Computed values

crystal, case, method, remark, "E_a(molecular desorption, 250 °C) in the Arrhenius rate law [eV]", log10 of the molecular desorption rate constant in s⁻¹ at 150 °C, log10 of the molecular desorption rate constant in s⁻¹ at 250 °C, log10 of the molecular desorption rate constant in s⁻¹ at 350 °C, log10 of the molecular desorption rate constant in s⁻¹ at 450 °C
amorphous HfO2 surface with an OH density of 6.7 nm⁻², "acetone adsorbed, 1.19 nm² cell", transition-state theory on optB88-vdW//r2SCAN+rVV10, not checked against measurements; one patch of a glass that a learned potential made, 0.97, 5.6, 7.9, 9.4, 10.4